First-principles data

According to r2SCAN ΔSCF on r2SCAN+rVV10 geometries, a surface O atom (bonded to H and 3 La; 0.4 Å above the adsorbate-free surface's top heavy atom) beside reacted acetic acid (split into C2H3O2 (on La) and H (on O)) on bare hexagonal La2O3(0001) (coverage 0.83 per nm²) (remark: its lab check passed, but had no case like this; the substrate's O line converged slowly; other products may be lower) has an initial-state contribution to the substrate-referenced oxygen 1s binding-energy shift of 1.41 eV. According to r2SCAN ΔSCF on r2SCAN+rVV10 geometries, an O atom (bonded to H and O; donating an H bond to O) of intact adsorbed H2O2 on hydroxylated (-111) surface of monoclinic HfO2 with 2.3 terminal and 2.3 bridging OH groups per nm² (θ = 0.76 nm⁻²) (remark: not checked against measurements) has an initial-state part of the O 1s shift (relative to O bonded to H and O in gaseous H2O2) of -0.14 eV. At the r2SCAN ΔSCF on r2SCAN+rVV10 geometries level, an O atom (in CO; bonded to C) of reacted CO (inserted into a surface Si-Si bond) on Si(100)-(2×1), with one H on each dimer atom (coverage 0.85 per nm²) (remark: not checked against measurements; other products may be lower) shows an initial-state component of the O 1s binding energy shift with respect to O bound to C in gaseous CO of -2.35 eV. According to PBEsol ΔSCF on HSE06 geometries, an O atom (bonded to 3 Al at 1.78 to 1.82 Å; 2.9 Å from the defect's centre; 1.5 Å into the amorphous Al2O3 from the interface) at an O vacancy with added N (charge 0; spin moment 1 μB; 0.6 Å into the amorphous InGaZnO4 from the interface) in a stack of a-Al2O3 on a-InGaZnO4 (remark: atoms' shifts narrowly missed their lab check; one small model of the interface) has an O 1s core-level shift in the initial-state approximation, with respect to the same atom in the absence of the defect of -0.06 eV and a final-state contribution to the O 1s core-level shift relative to the same atom without the defect of -0.05 eV. At the PBEsol ΔSCF on HSE06 geometries level, an O atom (bonded to 1 Si at 1.64 Å and 2 In at 2.15 to 2.23 Å; 3.2 Å from the defect's centre; 0.1 Å into the amorphous InGaZnO4 from the interface) at an O vacancy with added N (charge +3; spin moment 2 μB; 0.2 Å into the amorphous InGaZnO4 from the interface) in a stack of a-SiO2 on a-InGaZnO4 (remark: atoms' shifts narrowly missed their lab check; one small model of the interface; includes a wider rearrangement of the stack; atoms move off their sites) shows an O 1s core-level shift in the initial-state approximation, with respect to the same atom in the absence of the defect of 1.63 eV and a final-state contribution to the O 1s core-level shift relative to the same atom without the defect of -0.26 eV. At the r2SCAN ΔSCF on r2SCAN+rVV10 geometries level, an O atom (bonded to O of the surface; accepting 2 H bonds from O) of adsorbed atomic O on 4H-SiC(0001) with each outermost Si capped by one OH (θ = 1.02 nm⁻²) (remark: not checked against measurements; an idealized termination; at best metastable, as a reacted form is lower) shows an initial-state O 1s chemical shift referenced to O bonded to 2 H atoms in the free H2O molecule of 0.24 eV. At the r2SCAN ΔSCF on r2SCAN+rVV10 geometries level, an O atom (bonded to H and C) of intact adsorbed acetic acid on clean, dimerized Si0.5Ge0.5(100) with p(2x2) dimer buckling (θ = 0.82 nm⁻²) (remark: not checked against measurements; one random arrangement of the alloy) shows an initial-state part of the O 1s shift (relative to O bonded to H and C in gaseous AcOH) of 1.88 eV. At the PBEsol ΔSCF on HSE06 geometries level, an O atom (bonded to 1 C at 1.45 Å and 1 Si at 1.68 Å with an angle of 120°; 4.1 Å from the defect's centre; 0.5 Å into the amorphous SiO2 from the interface at the C face (000-1) of 4H-SiC) at an O vacancy (charge -1; spin moment 1 μB; 1.7 Å into the amorphous SiO2 from the interface at the C face (000-1) of 4H-SiC) in a stack of SiO2 on the polar faces of 4H-SiC (remark: atoms' shifts narrowly missed their lab check; one small model of the interface) shows an O 1s ΔBE (initial-state part, ref. mean BE inside a-SiO2 without the defect) of 0.36 eV and a core-hole screening part of the oxygen 1s XPS peak shift from the mean position inside the defect-free amorphous SiO2 layer of -1.14 eV.